Simulation summary

[derived from Berry phases under strain for piezoelectricity (r²SCAN+U, with HSE06's ε∞)] La3SmCr4O12 (Pm, #6): clamped-film sensing figure of merit = 0.9 GV/m